Sc$_{6}$Mg$_{2}$O (space group Fm$\bar{3}$m) | r2SCAN | density of electronic states g(E) within roughly 0.2 eV on either side of the Fermi level: 0.936 states/eV per atom
MoTi$_{3}$Si$_{4}$ (space group Pmmm) | PET-MAD-S 1.6 (machine-learned potential) | softest optical mode frequency at q = 0 (negative if unstable): -76.28 cm^-1
HfVTiTaS$_{8}$ (space group P2/m) | r2SCAN+D3(BJ) | calculated energy gap: 0.00 eV
Ca$_{3}$SeTe$_{2}$ (space group P$\bar{3}$m1) | AM05 | softest optical mode frequency at q = 0 (negative if unstable): 73.42 cm^-1
Ni$_{3}$VSe$_{4}$ (space group Imm2) | PBEsol | net magnetization: 0.07 Bohr magnetons per atom
Cr3Ge (space group Pm-3n), -3% biaxial strain in the (111) plane | r2SCAN | unit-cell parameter a: 4.486 Å | mass density: 8.428 g cm⁻³ | nearest-neighbor distance averaged over all atoms: 2.302 Å | shortest Ge–neighbor distance in the first coordination shell: 2.477 Å | first-shell Ge bond distance (max.): 2.538 Å | strain perpendicular to the (111) plane: 2.389 % [lab value: unstrained Cr3Ge (A15, Pm-3n): a = 4.63 Å; unstrained Cr3Ge (cubic, Pm-3n): density 7.68 g/cm³]
C$_{52}$H$_{46}$S$_{4}$ (space group P$\bar{1}$) | r2SCAN+rVV10 (remark: doubtful) | electron band mass: 2.34 m0
In$_{3}$MgIr (space group Pm$\bar{3}$m) | PET-OMat-S (machine-learned potential) | G$_{VRH}$: 17.60 GPa | VRH Young's modulus: 47.89 GPa | elastic stiffness c11: 143.3 GPa | elastic stiffness c12: 14.20 GPa | elastic stiffness c44: 4.27 GPa | ν$_{H}$: 0.360
magnesium metasilicate post-perovskite, biaxially strained by -3% in the (001) plane, cell otherwise fixed | r2SCAN | median optical transition energy: 15.23 eV | strain energy per atom: 29.92 meV/atom | mean in-plane stress (negative in compression): -20.49 GPa
W3Ge (space group Pm-3n) | r2SCAN | density of electronic states g(E) within roughly 0.2 eV on either side of the Fermi level: 0.448 states/eV per atom | G$_{VRH}$: 134.2 GPa | VRH Young's modulus: 347.8 GPa | elastic stiffness c11: 521.3 GPa | elastic stiffness c12: 164.9 GPa | elastic stiffness c44: 110.9 GPa
Sc$_{2}$Te (space group P$\bar{3}$m1) | LAK | density of electronic states g(E) within roughly 0.2 eV on either side of the Fermi level: 0.980 states/eV per atom
C16 CuAl$_{2}$, under biaxial strain of -2.4% in the (100) plane | PBEsol (remark: doubtful) | strain energy per atom: 12.06 meV/atom